Computed values

Formula  Symmetry  System  Theory  Atomic volume [Å³ per atom]
NaCl-type MgSe  -  -3% (001) biaxial strain  DFT-r2SCAN  20
Y2BiO2  I4/mmm  -2.4% biaxial strain in the (100) plane  DFT-HSE06  20